Simulation summary

The Hf(i) defect in monoclinic HfO2 (space group P2_1/c) (total magnetic moment 1 μB for q = +3 and 0 μB for q = +2) was studied in r2SCAN (remark: such values missed their lab check), where its 0 K emission peak width (FWHM) for capture of a CBM electron by the +3 charge state equals 0.40 eV.
monoclinic ZrO2, space group P21/c, with Y on 9.38% and V on 9.38% of cation sites (cell and ions relaxed to zero stress, single Zr26Y3V3O64 SQS cell) was studied in r2SCAN, where its direction-averaged clamped-strain static permittivity equals 23.0, its lowest principal static κ at fixed strain equals 17.9, its intermediate principal low-frequency dielectric constant at constant strain, ionic plus electronic equals 24.4 and its highest principal static relative permittivity at constant strain equals 26.7.
Trimethylaluminium adsorbed on a full inhibitor layer of acetic acid (bound by AcOH → C2H3O2* + ½ H2; 7.6 per nm²), less one molecule per cell, on bare Ru(0001) (1.57 nm² cell, gas at 10 Pa) was studied in transition-state theory on rev-vdW-DF2//r²SCAN+rVV10 (remark: not checked against measurements; the inhibitors move aside, over an unknown barrier; with estimated vibrations), where its lg θeq for molecular adsorption at 250 °C, with no reactions considered equals -8.6.
An O atom (bonded to 2 In, 1 Ga and 1 Zn; 3.72 Å from the defect) at interstitial H (charge -1; as H on metal; nearest metals Ga at 1.6 Å, Ga at 2.0 Å, Ga at 2.8 Å, Zn at 3.3 Å and In at 3.4 Å) in low-density non-crystalline InGaZnO4 (mass density 4.75 g/cm³) was studied in LAK on r²SCAN geometries (remark: such values missed their lab check; a learned potential made the glass; usually not the lowest form at this charge), where its C_Q(¹⁷O) equals -1.22 MHz.
Substitutional Zn on the Co site at a prismatic ⟨a⟩ edge dislocation in Co (space group P6_3/mmc) (slip vector 1/3⟨11-20⟩, slip plane (1-100), dislocation line parallel to [0001], linear defect density 1 per 8.2 Å) was studied in RPBE, where its distance between Zn and its closest neighboring atom in the bulk equals 2.54 Å, its Löwdin charge of Zn in the bulk equals 0.90 e and its m_Hirshfeld(Zn) in the bulk equals 0.08 μ_B.
Within r²SCAN + T-matrix and Boltzmann transport, the Ni(Zn) defect in wurtzite ZnO (space group P6_3mc) (defects with charge +1 and 3 unpaired electrons, no phonon scattering by free carriers, mean over crystal directions) (remark: this method missed its lab check on dopants that give free carriers; the defect's scattering is probably a little low; leaves out scattering by the defect's spin or reorientation) is found to have a defect concentration for a 10% reduction in lattice thermal conductivity at 300 K of 1.3e+20 cm^-3.
Ca migration by the interstitial mechanism in zinc-blende SiGe (space group F-43m) (an ordered alloy, path: the lowest for long-range travel, charge +2) was studied in HSE06 (remark: not checked against measurements), where its migration energy barrier equals 1.58 eV, its activation volume for migration (positive when the barrier increases with pressure) equals 4.7 Å³, its dE_m/dε for in-plane biaxial strain, (001) plane (ε > 0 in tension) equals -32 meV/%, its lower limit over orientations of the slope of hopping barrier versus tensile strain, uniaxial loading along [110] equals -71 meV/% and its largest (most positive) strain coefficient of the migration energy among orientations, under uniaxial tension along [110] equals 40 meV/%.
Ge-Ge scission by OH⁻(aq) (Ge model cluster: Ge(GeH3)3-GeH3) (reactants plus 3 explicit H2O, etchant conc. 1 M, direct non-adduct route) was studied in ωB97M-V/SMD//B3LYP-D4 (remark: this method missed its lab check; ωB97M-V's barriers for Ge and SiGe are far above those from measured etch rates), where its gas-phase electronic energy term in the Gibbs free energy barrier ΔG‡ at 25 °C equals -5.1 kJ mol⁻¹, its solvation contribution to the Gibbs free energy of activation (implicit solvent, 25 °C) equals 74.3 kJ mol⁻¹, its zero-point energy contribution to the Gibbs free energy of activation at 25 °C equals -3.1 kJ mol⁻¹, its ΔH‡_thermal (25 °C, excl. ZPE) equals -1.6 kJ mol⁻¹ and its entropic component of the activation free energy (−TΔS, 25 °C) equals 57.0 kJ mol⁻¹.
Hf0.5Zr0.5O2 in the polar orthorhombic Pca2_1 structure with La replacing 6.25% and Ga replacing 6.25% of the cations, charge-balanced by vacancies on 3.12% of the O sites (zero external stress, one Hf14Zr14La2Ga2O62 SQS supercell, one domain, index 1 for the long axis and 3 for the polar axis, pointing along P relative to fluorite) was studied in LDA (remark: not checked against measurements), where its second-order elastic constant C11 equals 349 GPa, its second-order elastic constant C22 equals 342 GPa, its second-order elastic constant C33 equals 353 GPa, its second-order elastic constant C23 equals 126 GPa, its second-order elastic constant C13 equals 125 GPa and its second-order elastic constant C12 equals 146 GPa.
The etch step (*O)3SiF + H2S(g) → (*O)2SiF(SH) + *OH (H2S breaking the Si-O back bond) on α-cristobalite SiO2(101) with 4.9 single silanols per nm² (1.63 nm² cell) was studied in transition-state theory on HSE06-D3(BJ)//r²SCAN+rVV10 with a ωB97M-V cluster correction (remark: r2SCAN+rVV10 missed its lab check on barriers), where its log₁₀[r(1 Torr, 25 °C)/s⁻¹] for reaction from the gas phase (r per free site) equals -25.3, its log₁₀[r(1 Torr, 250 °C)/s⁻¹] for reaction from the gas phase (r per free site) equals -13.7, its log₁₀[r(1 Torr, 600 °C)/s⁻¹] for reaction from the gas phase (r per free site) equals -7.3, its log10(k/s⁻¹) for barrier crossing from the adsorbed state at 25 °C equals -22.8, its log10(k/s⁻¹) for barrier crossing from the adsorbed state at 250 °C equals -8.1 and its log10(k/s⁻¹) for barrier crossing from the adsorbed state at 600 °C equals -0.3.
α′-Ag3In (space group Pm-3m) was studied in HSE06 (remark: not checked against measurements), where its ρ₀λ product (constant mean free path approximation) equals 9.18 ×10⁻¹⁶ Ω m².
The O atom (of those within 4 Å) whose 1s level changes most at an O vacancy holding two H (charge 0) in amorphous Ga2O3 (a-Ga2O3) was studied in r²SCAN ΔSCF (remark: not checked against measurements; a learned potential made the glass), where its O 1s BE shift vs. the defect-free film's O mean (average of 4 sites) equals 0.13 eV, its shift in O 1s core-electron binding energy (ΔCEBE) from the O average of the film without defects, minimum of 4 sites equals -0.59 eV, its O 1s core-level binding energy shift relative to the O average in the defect-free film (maximum over 4 sites) equals 0.95 eV and its O 1s XPS BE shift variability between sites (1 SD, n = 4) equals 0.65 eV.